formula  symmetry  case  theory  remark  energy relative to the Pmc21 order with 25% unlike pairs [meV/atom]
Ti2Co2SiGe  Pmc21  Pmc21 order with 67% unlike pairs  r2SCAN+rVV10  doubtful: it includes the strain energy of another functional's geometry  -0.745